Q: What does r²SCAN+rVV10 give for GaMe3 adsorbed on bare C54-TiSi2(001) (molecularly adsorbed at 0.64 per nm²) (remark: the thin slab distorts; the surface is metastable, as it has a lower form; at best metastable, as a reacted form is lower in r2SCAN+rVV10)?
A: The min. d(Ga–Ti), adsorbate Ga to surface Ti is 3.10 angstrom, the min. d(C–Ti), adsorbate C to surface Ti is 2.61 angstrom, the min. d(Ga–Si), adsorbate Ga to surface Si is 2.46 angstrom, the min. d(H–Ti), adsorbate H to surface Ti is 2.11 angstrom, the largest adsorption-induced change in Ga-C bond length is 0.089 angstrom and the largest adsorption-induced change in C-H bond length is 0.023 angstrom.

Q: What does r²SCAN+rVV10 give for GaMe3-adsorbed clean Ti(0001) slab (molecularly adsorbed at 0.84 per nm²) (remark: the slab's magnetism is unchecked; the slab's magnetism is probably much exaggerated; at best metastable, as a reacted form is lower in r2SCAN+rVV10)?
A: The min. d(Ga–Ti), adsorbate Ga to surface Ti is 2.64 angstrom, the min. d(C–Ti), adsorbate C to surface Ti is 2.10 angstrom, the min. d(H–Ti), adsorbate H to surface Ti is 2.09 angstrom, the largest adsorption-induced change in Ga-C bond length is 0.253 angstrom and the largest adsorption-induced change in C-H bond length is 0.037 angstrom.